Relaxed structures from a DFT study of these cases:
- an O vacancy with added 2 H near the interface of amorphous HfO2 on amorphous Al2O3
- an O vacancy near the interface of amorphous HfO2 on amorphous Al2O3

They can include metastable forms and reference structures, such as a clean host or a free molecule. Learned potentials proposed many of the starting structures, and made any amorphous part.

A periodic cell (Al52H2Hf40O157, charge +4), relaxed in r2SCAN:
251
Lattice="11 0 0 0 11 0 0 0 23.3476" pbc="T T T"
Al 3.338 7.147 0.015
O 0.774 4.486 0.135
Hf 0.096 6.525 0.214
Hf 1.219 9.447 0.33
Hf 4.716 2.273 0.431
O 9.693 3.087 0.506
O 3.794 5.44 0.543
O 2.465 0.116 0.598
O 7.129 7.235 0.642
Hf 8.201 1.837 0.793
Hf 4.535 9.994 0.999
O 10.129 8.227 1.145
Hf 8.122 8.907 1.058
O 1.815 7.573 1.188
O 4.432 7.823 1.351
O 8.611 10.964 1.471
O 7.539 4.968 1.553
O 0.968 1.872 1.664
Hf 5.444 5.795 1.763
O 6.353 9.784 1.77
O 5.123 3.74 1.938
O 4.469 1.119 2.025
O 10.262 5.663 2.04
Hf 0.081 3.709 2.079
O 1.001 9.758 2.396
Hf 2.344 0.654 2.738
O 7.155 1.782 2.693
O 1.757 4.324 2.842
O 3.569 9.906 2.834
Hf 2.986 7.972 3.049
Hf 10.776 8.171 3.12
O 8.478 8.991 3.146
Hf 8.489 5.261 3.282
Hf 7.416 10.854 3.276
O 4.056 6.308 3.399
O 9.569 3.473 3.509
O 6.669 6.476 3.462
Hf 5.271 2.592 3.633
O 1.339 7.023 3.617
O 3.437 1.8 4.096
O 9.472 6.942 4.204
O 7.095 4.009 4.319
O 1.203 0.828 4.392
Hf 2.542 5.127 4.388
O 8.927 0.492 4.495
O 4.463 4.189 4.522
Hf 7.491 7.964 4.7
O 6.38 9.779 4.714
O 10.827 9.057 4.943
Hf 8.384 2.474 4.961
O 6.406 1.633 5.222
O 3.141 8.262 5.259
Hf 10.732 0.032 5.413
Hf 5.73 5.584 5.358
O 1.797 3.552 5.469
O 7.785 6.083 5.714
O 5.738 7.599 5.78
O 1.272 6.098 5.887
Hf 2.547 1.653 5.986
Hf 4.696 9.365 5.986
O 4.109 0.285 6.134
O 10.256 2.006 6.109
O 10.06 5.149 6.229
Hf 10.341 7.217 6.165
O 8.595 8.595 6.266
O 3.866 5.681 6.502
O 1.395 0.044 6.792
O 4.202 2.79 6.771
O 8.169 3.161 6.853
Hf 0.755 4.275 7.003
Hf 2.587 7.212 7.049
Hf 5.621 1.363 7.181
O 6.236 5.011 7.292
Hf 8.307 5.072 7.393
O 0.771 8.209 7.353
O 9.883 10.65 7.4
O 7.679 0.867 7.635
Hf 7.898 9.885 7.6
O 5.857 10.149 7.62
O 1.678 2.539 7.83
O 3.661 8.783 7.846
Hf 9.455 1.781 7.997
O 9.396 6.836 8.044
Hf 4.546 4.294 8.076
O 1.835 5.494 8.298
Hf 0.676 10.032 8.341
O 10.195 3.822 8.365
O 4.039 1.017 8.806
O 5.904 2.812 8.767
O 0.02 0.879 9.357
O 8.415 9.364 9.405
Hf 4.31 10.084 9.396
O 4.299 5.931 9.464
O 8.091 5.121 9.628
Hf 2.15 1.759 9.666
O 3.492 3.497 9.737
O 2.154 10.496 9.678
O 8.927 2.239 9.949
Hf 9.525 7.575 9.897
O 0.101 8.738 9.94
H 7.213 4.955 10.003
O 5.781 8.59 9.989
Hf 2.418 5.294 10.213
Hf 9.806 4.04 10.295
O 5.898 0.14 10.375
O 1.028 3.771 10.456
O 2.33 7.312 10.467
Hf 5.268 2.092 10.564
O 10.395 6.007 10.909
Hf 4.474 7.386 10.881
Hf 7.213 9.736 11.085
O 3.677 9.258 11.234
Hf 10.158 0.962 11.306
O 3.546 1.451 11.279
Hf 1.573 9.053 11.445
O 8.339 7.874 11.472
O 5.55 3.98 11.571
O 1.17 1.523 11.689
O 8.274 0.316 11.761
O 10.154 3.018 12.012
O 10.928 10.189 12.063
Al 0.931 3.301 12.212
H 6.164 3.446 12.165
O 3.453 5.785 12.172
O 5.938 6.688 12.159
O 6.396 1.97 12.607
Al 10.664 6.23 12.667
Al 2.663 1.229 12.807
Al 5.154 5.242 12.807
O 0.949 7.511 12.829
Al 7.43 7.327 12.936
O 0.83 4.939 13.011
O 6.869 9.136 12.987
O 2.073 10.399 13.211
Al 8.032 1.341 13.296
O 8.944 6.015 13.303
O 2.267 2.977 13.371
Al 2.428 6.625 13.518
O 9.846 0.887 13.571
O 4.148 0.647 13.704
Al 0.276 10.705 13.847
O 6.547 4.545 13.887
O 3.474 8.078 13.906
Al 5.58 1.519 14.14
O 8.596 2.85 14.207
Al 8.269 4.564 14.198
Al 3.55 9.967 14.262
O 6.992 0.474 14.533
O 4.535 5.686 14.471
Al 1.588 4.093 14.715
O 6.794 7.278 14.717
Al 6.804 9.711 14.664
O 0.888 1.205 14.844
Al 10.217 2.163 14.873
Al 4.862 7.478 14.965
O 2.049 5.826 15.075
O 10.834 3.871 15.244
O 5.127 9.405 15.192
O 10.748 9.668 15.171
Al 5.492 4.474 15.329
O 5.266 2.694 15.483
O 8.169 9.2 15.665
O 3.049 10.739 15.8
O 8.412 5.202 15.861
O 2.403 3.157 16.005
Al 8.174 7.369 15.956
Al 2.188 1.3 16.053
O 9.971 7.09 16.104
O 9.632 1.243 16.267
Al 10.271 5.212 16.434
Al 9.299 10.43 16.374
Al 0.063 8.47 16.46
O 4.271 7.223 16.621
Al 2.356 6.27 16.822
O 5.897 4.888 16.988
O 1.629 7.926 17.127
Al 4.285 10.27 17.061
Al 5.561 2.282 17.265
O 0.76 5.514 17.325
O 7.276 2.846 17.415
Al 7.68 4.679 17.439
O 5.382 0.598 17.49
O 7.347 7.118 17.509
O 8.047 0.004 17.637
Al 8.572 1.675 17.591
O 10.363 9.692 17.607
O 2.559 1.504 17.747
Al 2.581 3.344 17.795
Al 5.578 7.534 17.793
O 9.605 4.4 17.938
O 3.22 5.125 17.913
O 5.494 9.245 17.942
O 2.937 10.045 18.241
O 4.446 3.109 18.45
Al 4.914 4.924 18.527
Al 6.769 10.307 18.622
Al 2.093 8.628 18.7
O 1.183 3.507 18.916
Al 0.213 5.021 19.007
O 9.188 2.066 19.164
O 7.658 5.136 19.163
O 5.309 6.552 19.196
Al 10.692 10.364 19.223
Al 2.684 0.486 19.285
Al 7.999 7.012 19.307
O 0.854 0.628 19.528
O 9.715 6.943 19.512
O 7.569 8.889 19.47
Al 8.858 3.845 19.639
O 0.677 8.988 19.686
O 3.07 7.906 19.949
O 1.129 6.255 19.95
O 6.707 0.438 20.101
Al 0.986 2.291 20.19
O 2.743 1.978 20.308
O 5.372 4.414 20.305
Al 3.98 3.181 20.431
O 9.459 10.764 20.39
Al 8.287 1.261 20.535
O 10.33 4.234 20.542
Al 0.011 7.555 20.458
O 3.796 10.64 20.552
Al 2.702 6.299 20.78
O 7.881 3.037 20.905
Al 5.74 6.096 21.001
O 7.273 7.013 21.044
O 2.995 4.52 21.132
Al 3.993 8.885 21.146
Al 7.253 8.768 21.192
Al 5.303 0.296 21.273
O 5.08 2.235 21.465
O 5.668 9.384 21.579
Al 6.408 3.485 21.658
O 4.338 6.965 21.733
O 0.484 2.385 21.91
Al 9.593 10.621 22.13
O 0.127 8.084 22.178
O 8.523 1.001 22.322
Al 10.412 3.852 22.329
O 6.397 5.099 22.442
O 1.964 6.328 22.438
O 8.431 9.297 22.428
O 9.487 5.544 22.711
O 3.132 8.96 22.793
Al 2.535 4.542 22.909
O 0.136 10.94 22.894
O 5.192 0.381 23.06
O 2.837 2.771 23.247
Al 1.363 1.507 23.27
O 6.652 2.716 23.319
Al 7.816 5.747 23.281

A periodic cell (Al52H2Hf40O157, charge +2), relaxed in r2SCAN:
251
Lattice="11 0 0 0 11 0 0 0 23.3476" pbc="T T T"
Al 3.299 7.168 0.034
O 0.749 4.518 0.159
Hf 0.048 6.56 0.238
Hf 4.692 2.287 0.444
Hf 1.194 9.504 0.376
O 9.668 3.083 0.527
O 3.748 5.462 0.548
O 2.418 0.169 0.57
O 7.13 7.266 0.629
Hf 8.176 1.837 0.82
Hf 4.529 9.99 0.998
Hf 8.089 8.941 1.115
O 1.747 7.601 1.179
O 10.089 8.252 1.169
O 4.424 7.835 1.338
O 8.603 10.978 1.498
O 7.478 4.982 1.599
O 0.978 1.935 1.691
Hf 5.357 5.817 1.848
O 6.328 9.821 1.828
O 5.068 3.758 1.948
O 4.421 1.156 2.026
O 10.193 5.669 2.036
Hf 0.076 3.772 2.149
O 0.921 9.826 2.403
O 7.085 1.774 2.643
O 3.47 9.945 2.696
Hf 2.345 0.718 2.767
O 1.662 4.396 3.029
Hf 2.913 8.008 3.076
Hf 10.698 8.261 3.171
O 8.458 9.018 3.195
Hf 8.44 5.267 3.33
O 3.936 6.297 3.344
Hf 7.391 10.893 3.378
O 6.612 6.466 3.52
O 9.552 3.495 3.557
Hf 5.272 2.635 3.652
O 1.23 7.114 3.706
O 3.458 1.838 4.137
O 9.437 6.948 4.232
O 7.081 3.979 4.354
O 8.969 0.559 4.502
O 1.241 0.855 4.455
O 4.489 4.236 4.578
Hf 2.571 5.191 4.58
Hf 7.475 7.936 4.753
O 6.391 9.755 4.777
Hf 8.384 2.513 5.044
O 3.196 8.486 4.993
O 10.787 9.12 5
O 6.447 1.562 5.146
Hf 10.755 0.081 5.478
O 1.872 3.538 5.565
Hf 5.71 5.562 5.574
O 7.753 6.043 5.78
O 5.752 7.579 5.865
Hf 4.626 9.269 6.025
O 4.145 0.24 6.052
Hf 2.609 1.64 6.08
O 1.305 6.071 6.072
O 10.278 2.08 6.21
O 10.03 5.122 6.208
Hf 10.466 7.195 6.173
O 8.593 8.564 6.289
O 3.81 5.813 6.481
O 1.398 0.026 6.847
O 4.309 2.798 6.902
O 8.102 3.182 6.919
Hf 0.637 4.155 7.017
Hf 5.637 1.226 7.12
O 0.864 8.191 7.384
O 9.883 10.614 7.426
O 7.722 0.811 7.491
O 6.269 5.035 7.493
Hf 8.363 5.113 7.505
Hf 2.562 6.943 7.643
Hf 7.907 9.825 7.611
O 5.863 10.126 7.69
O 1.589 2.462 7.846
O 3.681 8.706 7.861
O 9.513 6.887 8.01
Hf 9.402 1.789 8.071
O 1.494 5.347 8.436
Hf 0.645 9.957 8.361
O 10.04 3.845 8.454
Hf 4.83 4.044 8.471
O 3.811 0.821 8.614
O 5.943 2.354 8.823
O 4.069 5.918 9.21
O 10.96 0.822 9.388
O 8.393 9.274 9.436
Hf 4.275 10.007 9.394
Hf 2.19 1.68 9.605
O 3.273 3.503 9.718
O 8.2 5.452 9.724
O 2.108 10.371 9.749
O 8.856 2.202 10.019
O 2.268 7.326 9.993
Hf 9.451 7.424 9.955
O 5.79 8.53 10
O 10.996 8.68 9.966
Hf 2.24 5.203 10.294
O 5.87 0.065 10.385
O 0.885 3.677 10.502
Hf 9.717 3.999 10.482
O 5.803 4.083 10.552
Hf 5.569 2.043 10.814
Hf 4.451 7.195 10.757
O 10.576 5.993 10.96
Hf 7.181 9.697 11.052
O 3.721 1.497 11.233
Al 7.099 5.087 11.175
O 3.653 9.039 11.224
Hf 10.178 0.847 11.317
Hf 1.562 8.945 11.368
O 1.279 1.384 11.606
O 8.352 7.881 11.64
O 8.207 0.32 11.793
O 6.116 6.481 11.825
O 3.304 5.95 11.98
O 10.212 2.78 12.103
O 10.951 10.111 12.109
Al 0.977 3.098 12.204
Al 0.041 6.175 12.647
Al 2.774 1.129 12.71
O 6.395 2.172 12.724
O 1.234 7.448 12.802
Al 7.136 7.452 12.88
O 0.954 4.732 12.972
O 6.609 9.177 12.973
O 2.11 10.407 13.211
Al 8.085 1.357 13.322
H 6.458 3.729 13.342
O 2.299 2.781 13.396
O 4.264 0.551 13.627
O 9.819 0.766 13.639
Al 2.83 6.567 13.613
O 9.565 6.105 13.678
O 6.611 4.509 13.936
Al 0.316 10.665 13.869
Al 8.419 4.556 13.993
O 3.567 8.176 14
Al 5.56 1.536 14.201
O 8.639 2.827 14.236
Al 3.561 9.976 14.271
O 6.997 0.524 14.523
O 4.414 5.879 14.495
H 9.8 6.585 14.531
Al 1.598 4.041 14.655
O 6.795 7.246 14.66
Al 6.77 9.788 14.655
O 0.836 1.162 14.917
Al 10.224 2.104 14.891
O 1.978 5.809 15.059
Al 4.878 7.545 15.072
O 10.857 3.811 15.246
Al 5.343 4.6 15.191
O 10.764 9.63 15.188
O 5.176 9.461 15.344
O 5.161 2.804 15.384
O 8.154 9.214 15.593
O 8.416 5.182 15.777
O 3.044 10.771 15.775
O 2.397 3.17 16.004
Al 8.118 7.403 15.951
Al 2.177 1.311 16.053
O 9.922 7.101 16.066
O 9.585 1.219 16.289
Al 10.226 5.087 16.42
Al 9.29 10.421 16.351
Al 0.04 8.462 16.481
O 4.301 7.351 16.722
Al 2.23 6.234 16.81
O 5.844 4.894 16.896
Al 4.316 10.292 17.027
O 1.596 7.91 17.133
Al 5.473 2.387 17.161
O 5.274 0.719 17.251
O 7.214 2.827 17.342
Al 7.632 4.618 17.325
O 0.657 5.521 17.337
O 7.312 7.208 17.505
Al 8.482 1.641 17.572
O 10.317 9.678 17.618
O 8 10.956 17.621
O 2.479 1.526 17.757
Al 2.533 3.361 17.8
O 9.542 4.305 17.891
O 3.169 5.164 17.884
Al 5.571 7.649 17.884
O 5.505 9.363 18.092
O 2.931 10.059 18.21
O 4.395 3.161 18.417
Al 4.885 4.977 18.472
Al 2.096 8.639 18.687
Al 6.892 10.228 18.747
O 1.139 3.545 18.933
Al 0.137 5.06 19.043
O 9.109 2.038 19.139
O 7.617 5.121 19.053
O 5.302 6.572 19.209
Al 10.675 10.37 19.234
Al 2.667 0.497 19.272
Al 8.004 6.95 19.297
O 9.74 6.826 19.462
O 7.67 8.834 19.541
O 0.835 0.631 19.556
Al 8.805 3.822 19.592
O 0.651 8.973 19.658
O 3.055 7.924 19.949
O 1.126 6.257 19.95
O 6.702 0.431 20.103
Al 0.977 2.311 20.2
O 2.732 2.003 20.284
O 5.356 4.428 20.281
Al 3.969 3.209 20.415
Al 10.991 7.542 20.449
O 9.438 10.77 20.398
O 10.256 4.229 20.535
O 3.771 10.652 20.55
Al 8.262 1.275 20.554
Al 2.688 6.318 20.793
O 7.837 3.045 20.88
Al 5.708 6.084 21.016
O 7.269 6.955 21.024
O 2.982 4.54 21.133
Al 3.97 8.898 21.155
Al 5.281 0.307 21.268
Al 7.249 8.698 21.255
O 5.064 2.239 21.434
O 5.662 9.373 21.539
Al 6.382 3.487 21.665
O 4.315 6.975 21.735
O 0.469 2.42 21.916
Al 9.551 10.62 22.146
O 0.035 8.072 22.154
O 8.488 1.008 22.325
Al 10.368 3.874 22.359
O 6.37 5.096 22.444
O 1.932 6.356 22.434
O 8.393 9.306 22.462
O 9.439 5.536 22.727
O 3.108 8.977 22.794
Al 2.504 4.571 22.914
O 0.087 10.953 22.901
O 5.172 0.39 23.048
O 2.822 2.804 23.239
Al 1.342 1.556 23.294
O 6.626 2.718 23.314
Al 7.773 5.734 23.336

A periodic cell (Al52H2Hf40O157, charge +2), relaxed in r2SCAN:
251
Lattice="11 0 0 0 11 0 0 0 23.3476" pbc="T T T"
Al 3.298 7.158 0.037
O 0.747 4.51 0.155
Hf 0.046 6.549 0.245
Hf 4.686 2.271 0.44
Hf 1.193 9.494 0.351
O 9.666 3.08 0.524
O 3.744 5.449 0.547
O 2.419 0.16 0.553
O 7.121 7.26 0.618
Hf 8.169 1.839 0.825
Hf 4.518 9.981 1.002
Hf 8.076 8.935 1.106
O 1.738 7.598 1.187
O 10.066 8.229 1.161
O 4.418 7.819 1.345
O 8.59 10.976 1.491
O 7.476 4.976 1.596
O 0.971 1.926 1.677
Hf 5.362 5.798 1.835
O 6.319 9.809 1.821
O 5.061 3.735 1.948
O 4.421 1.121 2.015
O 10.186 5.641 2.026
Hf 0.063 3.756 2.14
O 0.89 9.854 2.368
Hf 2.326 0.695 2.743
O 7.078 1.767 2.652
O 3.446 9.918 2.699
O 1.661 4.399 3.003
Hf 2.909 7.979 3.09
Hf 10.685 8.302 3.151
O 8.456 9.029 3.184
Hf 8.448 5.27 3.333
O 3.934 6.271 3.347
Hf 7.378 10.88 3.372
O 9.542 3.481 3.546
O 6.603 6.458 3.497
Hf 5.268 2.605 3.651
O 1.195 7.139 3.714
O 3.448 1.809 4.11
O 9.44 6.965 4.194
O 7.068 3.97 4.345
O 1.224 0.833 4.429
O 8.949 0.544 4.508
O 4.492 4.215 4.566
Hf 2.585 5.128 4.554
Hf 7.478 7.935 4.736
O 6.35 9.732 4.734
Hf 8.374 2.501 5.034
O 3.21 8.418 5.016
O 10.789 9.127 4.997
O 6.436 1.551 5.167
Hf 10.743 0.084 5.478
O 1.85 3.495 5.521
Hf 5.756 5.54 5.526
O 7.785 6.029 5.705
O 5.749 7.541 5.858
Hf 2.593 1.598 6.038
Hf 4.64 9.256 6.019
O 4.135 0.215 6.065
O 1.394 6.051 6.065
Hf 10.555 7.195 6.115
O 10.295 2.063 6.2
O 10.092 5.128 6.152
O 8.568 8.607 6.245
O 3.878 5.618 6.624
O 1.394 0.007 6.83
O 4.259 2.751 6.807
O 8.148 3.185 6.895
Hf 0.667 4.138 7.001
Hf 5.62 1.231 7.16
O 0.942 8.181 7.349
O 6.328 5 7.438
O 9.883 10.62 7.43
Hf 8.425 5.134 7.458
O 7.705 0.834 7.556
Hf 7.913 9.838 7.6
Hf 2.601 6.93 7.669
O 5.872 10.115 7.668
O 1.627 2.447 7.831
O 9.585 6.958 7.907
O 3.72 8.679 7.87
Hf 9.411 1.801 8.066
Hf 4.703 4.14 8.234
Hf 0.646 9.923 8.344
O 10.075 3.836 8.412
O 1.541 5.306 8.426
O 3.874 0.836 8.654
O 5.906 2.533 8.76
O 4.093 5.916 9.231
O 10.998 0.806 9.372
O 8.376 9.243 9.411
Hf 4.299 9.987 9.411
Hf 2.182 1.655 9.602
O 8.365 5.508 9.558
O 3.354 3.461 9.7
O 2.117 10.359 9.722
Hf 9.394 7.383 9.915
O 10.99 8.653 9.925
O 8.931 2.219 10.03
O 2.249 7.286 9.966
O 5.794 8.513 10.011
O 5.886 0.081 10.344
Hf 2.285 5.167 10.286
Hf 9.606 4.125 10.401
O 0.9 3.67 10.499
Hf 5.424 2.115 10.706
Hf 4.501 7.162 10.794
O 5.688 4.075 10.879
O 10.542 5.998 10.991
Hf 7.179 9.709 11.032
O 3.628 1.425 11.234
O 3.644 8.995 11.21
Hf 10.217 0.806 11.275
Hf 1.553 8.89 11.323
O 8.342 7.907 11.626
O 1.208 1.411 11.652
O 8.283 0.269 11.753
Al 6.749 4.833 11.999
O 3.274 5.94 11.985
O 6.045 6.537 12.009
O 10.205 2.889 12.122
O 10.956 10.087 12.078
Al 1.011 3.148 12.2
O 6.416 2.023 12.576
Al 2.741 1.125 12.738
Al 0.023 6.188 12.669
O 1.231 7.453 12.804
H 9.564 2.993 12.913
Al 7.172 7.524 12.914
O 0.932 4.742 13.007
O 6.637 9.246 12.987
Al 8.036 1.302 13.244
O 2.097 10.415 13.218
O 2.302 2.798 13.398
O 9.847 0.806 13.598
Al 2.834 6.582 13.621
O 4.235 0.589 13.663
O 9.572 6.141 13.734
O 6.626 4.604 13.829
Al 0.318 10.653 13.849
O 3.562 8.197 14.007
Al 5.568 1.607 14.096
O 8.729 2.86 14.067
Al 8.374 4.618 14.053
Al 3.551 9.994 14.281
O 6.998 0.588 14.535
O 4.415 5.909 14.496
H 9.8 6.626 14.588
Al 1.611 4.047 14.669
O 6.816 7.316 14.701
Al 6.747 9.855 14.668
O 0.842 1.144 14.935
Al 10.263 2.076 14.921
Al 5.411 4.63 15.103
O 1.98 5.816 15.064
Al 4.88 7.569 15.076
O 10.74 9.644 15.181
O 5.206 2.843 15.327
O 10.873 3.777 15.273
O 5.166 9.489 15.351
O 8.135 9.296 15.612
O 8.447 5.098 15.811
O 3.018 10.751 15.793
O 2.415 3.161 16.004
Al 8.103 7.522 15.99
Al 2.189 1.304 16.064
O 9.875 7.143 16.099
O 9.539 1.25 16.283
Al 10.224 5.048 16.441
Al 9.288 10.454 16.371
Al 0.03 8.482 16.484
O 4.294 7.38 16.728
Al 2.225 6.249 16.809
O 5.849 4.91 16.864
Al 4.316 10.304 17.027
Al 5.463 2.41 17.106
O 1.584 7.924 17.132
O 5.251 0.746 17.228
O 7.203 2.838 17.345
Al 7.613 4.623 17.337
O 0.649 5.535 17.331
O 7.305 7.232 17.522
Al 8.46 1.655 17.596
O 10.328 9.714 17.619
O 8.004 10.97 17.653
O 2.469 1.528 17.767
Al 2.541 3.364 17.798
O 9.567 4.305 17.934
O 3.16 5.179 17.882
Al 5.558 7.667 17.895
O 5.512 9.384 18.1
O 2.938 10.063 18.223
O 4.395 3.175 18.389
Al 4.879 4.986 18.441
Al 2.094 8.645 18.687
Al 6.9 10.23 18.771
O 1.147 3.554 18.931
Al 0.136 5.061 19.042
O 7.62 5.13 19.055
O 9.105 2.047 19.152
O 5.294 6.571 19.205
Al 10.677 10.382 19.247
Al 2.668 0.5 19.278
Al 8.003 6.956 19.305
O 9.737 6.837 19.477
O 0.838 0.638 19.568
Al 8.81 3.833 19.607
O 7.677 8.838 19.556
O 0.648 8.978 19.66
O 3.051 7.925 19.949
O 1.124 6.261 19.95
O 6.701 0.439 20.115
Al 0.984 2.322 20.199
O 2.74 2.01 20.28
O 5.362 4.423 20.271
Al 3.977 3.215 20.407
O 9.435 10.779 20.404
O 10.266 4.232 20.546
Al 10.994 7.547 20.456
Al 8.261 1.284 20.566
O 3.764 10.653 20.562
Al 2.686 6.316 20.792
O 7.844 3.056 20.897
Al 5.701 6.077 21.011
O 7.261 6.95 21.025
O 2.985 4.54 21.131
Al 3.967 8.895 21.156
Al 5.277 0.305 21.271
Al 7.245 8.691 21.263
O 5.061 2.239 21.438
O 5.659 9.367 21.532
Al 6.378 3.486 21.669
O 4.311 6.97 21.733
O 0.469 2.418 21.912
O 0.052 8.08 22.163
Al 9.545 10.624 22.151
O 8.484 1.011 22.333
Al 10.368 3.871 22.359
O 6.36 5.093 22.448
O 1.929 6.351 22.436
O 8.392 9.306 22.46
O 9.437 5.537 22.725
O 3.109 8.966 22.796
Al 2.502 4.561 22.911
O 0.087 10.953 22.892
O 5.173 0.376 23.048
O 2.819 2.795 23.235
Al 1.339 1.548 23.282
O 6.619 2.713 23.317
Al 7.771 5.728 23.334
